First-principles data

Zr3Mn3Ge2Si in P-62m by r²SCAN => plasma energy 2.06 eV, root-mean-square Fermi velocity 2.57 ×10⁵ m/s, product of electrical resistivity ρ and carrier mean free path λ 34.3 ×10⁻¹⁶ Ω m², ω_p,min 1.55 eV, maximum plasma frequency 2.83 eV, ρλ product along the best axis 19.5 ×10⁻¹⁶ Ω m²
CaYMg₁₇ in R3m by r²SCAN => plasma energy 3.48 eV, root-mean-square Fermi velocity 5.33 ×10⁵ m/s, product of electrical resistivity ρ and carrier mean free path λ 22.9 ×10⁻¹⁶ Ω m², ω_p,min 3.39 eV, maximum plasma frequency 3.66 eV, ρλ product along the best axis 21.0 ×10⁻¹⁶ Ω m²
LaSc₃Au₂ in Pmc2₁ by r²SCAN => plasma energy 2.15 eV, root-mean-square Fermi velocity 2.25 ×10⁵ m/s, product of electrical resistivity ρ and carrier mean free path λ 26.1 ×10⁻¹⁶ Ω m², ω_p,min 1.53 eV, maximum plasma frequency 2.52 eV, ρλ product along the best axis 18.9 ×10⁻¹⁶ Ω m²
Sc₆GeAs₂Te₃ in C2/m by r²SCAN => plasma energy 3.42 eV, root-mean-square Fermi velocity 5.20 ×10⁵ m/s, product of electrical resistivity ρ and carrier mean free path λ 22.8 ×10⁻¹⁶ Ω m², ω_p,min 2.60 eV, maximum plasma frequency 3.87 eV, ρλ product along the best axis 17.9 ×10⁻¹⁶ Ω m²
Y7Au2Se2 in Imm2 by r²SCAN => plasma energy 2.09 eV, root-mean-square Fermi velocity 2.87 ×10⁵ m/s, product of electrical resistivity ρ and carrier mean free path λ 34.9 ×10⁻¹⁶ Ω m², ω_p,min 1.10 eV, maximum plasma frequency 3.27 eV, ρλ product along the best axis 15.3 ×10⁻¹⁶ Ω m²
Ca₂Ag₃ZnSn₄ in P4̄m2 by r²SCAN => plasma energy 4.41 eV, root-mean-square Fermi velocity 7.73 ×10⁵ m/s, product of electrical resistivity ρ and carrier mean free path λ 20.8 ×10⁻¹⁶ Ω m², ω_p,min 2.24 eV, maximum plasma frequency 5.17 eV, ρλ product along the best axis 15.5 ×10⁻¹⁶ Ω m²
Zr₈Co₂C in C2/m by r²SCAN => plasma energy 2.70 eV, root-mean-square Fermi velocity 2.41 ×10⁵ m/s, product of electrical resistivity ρ and carrier mean free path λ 17.6 ×10⁻¹⁶ Ω m², ω_p,min 1.74 eV, maximum plasma frequency 3.72 eV, ρλ product along the best axis 10.2 ×10⁻¹⁶ Ω m²
Ag₂Zn₃Ga₈ in Cmmm by r²SCAN => plasma energy 6.73 eV, root-mean-square Fermi velocity 9.60 ×10⁵ m/s, product of electrical resistivity ρ and carrier mean free path λ 11.1 ×10⁻¹⁶ Ω m², ω_p,min 6.13 eV, maximum plasma frequency 7.38 eV, ρλ product along the best axis 9.17 ×10⁻¹⁶ Ω m²
Ti6C2O3N in C2/m by r²SCAN => plasma energy 5.09 eV, root-mean-square Fermi velocity 4.81 ×10⁵ m/s, product of electrical resistivity ρ and carrier mean free path λ 9.83 ×10⁻¹⁶ Ω m², ω_p,min 2.81 eV, maximum plasma frequency 5.99 eV, ρλ product along the best axis 7.35 ×10⁻¹⁶ Ω m²
NbW in P4/nmm by r²SCAN => plasma energy 7.58 eV, root-mean-square Fermi velocity 8.14 ×10⁵ m/s, product of electrical resistivity ρ and carrier mean free path λ 7.30 ×10⁻¹⁶ Ω m², ω_p,min 7.42 eV, maximum plasma frequency 7.67 eV, ρλ product along the best axis 7.06 ×10⁻¹⁶ Ω m²
YCo3Ga2 in Cmmm by r²SCAN => plasma energy 1.81 eV, root-mean-square Fermi velocity 2.34 ×10⁵ m/s, product of electrical resistivity ρ and carrier mean free path λ 38.2 ×10⁻¹⁶ Ω m², ω_p,min 1.56 eV, maximum plasma frequency 1.99 eV, ρλ product along the best axis 33.5 ×10⁻¹⁶ Ω m²
ordered Mg₂.₅Zn₀.₅Pd₂ in P4/mmm by r²SCAN => plasma energy 6.46 eV, root-mean-square Fermi velocity 9.14 ×10⁵ m/s, product of electrical resistivity ρ and carrier mean free path λ 11.3 ×10⁻¹⁶ Ω m², ω_p,min 5.79 eV, maximum plasma frequency 6.77 eV, ρλ product along the best axis 9.91 ×10⁻¹⁶ Ω m²